Calculated properties

At the DD-RSH-CAM level, Bi substituting for Si in Ti3SiO8 (P2/m) (1 in 4) shows a calculated highest occupied to lowest unoccupied eigenvalue gap of 1.638 eV, a total spin moment m_s of the cell of 1 μ_B and a maximum site-projected spin moment of 0.242 μ_B.